Calculated properties

With r2SCAN shifted to the HSE06 gap, we obtain for Sr2RuO5 (space group Pnma) a calculated E_onset − E_g of 0.01 eV, a direct optical absorption onset E_onset at 10 μm⁻¹ of 1.64 eV and an ideal PCE at 0.5 μm absorber thickness (direct transitions only) of 31.2 %.

Calculations on NaVP2Se6 (space group C2) with r2SCAN+rVV10 yield a net magnetization of 0.2 μB/atom.

Calculations on NaBiCd2O4 (space group I-4m2) with r²SCAN yield an electron density-of-states effective mass of 0.47 mₑ, a CB effective density of states at 300 K of 8e+18 cm^-3, an energy separation between the two lowest conduction bands of 0.71 eV, an effective mass of holes of 0.31 mₑ, a density of states effective mass of holes of 0.52 mₑ and a N_v at 300 K of 9.4e+18 cm^-3.

With r²SCAN, we obtain for Co2RhIr (space group P4mm) a largest sphere-integrated spin magnetisation of 2.11 μB.